Calculated properties

1. ZnAg2Pt6 (space group Fmmm, no. 69), (001)-plane biaxial strain: +3.6%, cell clamped out of plane: DFT-r2SCAN N(E) within ~0.2 eV of EF 0.925 states/eV per atom, energy relative to the unstrained structure 50.47 meV per atom, average of the two in-plane principal stresses (tension taken as positive) 13.06 GPa
2. BiSr2TlO5 (space group Immm, no. 71): GW (G0W0 from r2SCAN) theoretical minimum vertical band gap 3.503 eV